We ran rVV10 on cubic CrFe₄Pd (space group #216) (remark: doubtful) and found that its magnetization M is 1.0 μB/atom.

We ran PBEsol+SOC on Ca2Co2AgAuGe4 (space group C222) (remark: not the ground state) and found that its magnetization M is 0.2 μB/atom.

When tetragonal Al₃Co₄Ge (space group #123) (-3% biaxial strain in the (001) plane, other dimensions held) is calculated with GGA-PBEsol, the magnetization M is 0.1 μB/atom.

We ran HSE on cubic Ca₂MnO₆Te (space group #225) (remark: not the ground state) and found that its magnetization M is 0.5 μB/atom.

When tetragonal Br₄LiNi (space group #82) is calculated with HSE (remark: not the ground state), the magnetization M is 0.5 μB/atom.

When cubic nickel diantimonide (space group #225) (on the lattice of PtSb2) is calculated with GGA-PBEsol, the magnetization M is 0.0 μB/atom.

We ran GGA-PBEsol on tetragonal MnO₄Sr₂ (space group #139) (+2.4% biaxial strain in the (100) plane, other dimensions held) (remark: not the ground state) and found that its magnetization M is 0.4 μB/atom.

We ran MVS on Co3Zn (space group P-6m2) and found that its magnetization M is 1.3 μB/atom.

We ran GGA-PBEsol on rhombohedral GeNiO₃ (space group #161) (remark: not the ground state) and found that its magnetization M is 0.4 μB/atom.

When MnFe2Ga (space group Fm-3m) is calculated with r²SCAN (remark: not the ground state), the magnetization M is 2.0 μB/atom.

We ran HSE on trigonal Fe₇Pt₂ (space group #162) and found that its magnetization M is 2.5 μB/atom.

We ran GGA-PBEsol on orthorhombic Co₂Gd₂Mn (space group #71) and found that its magnetization M is 2.2 μB/atom.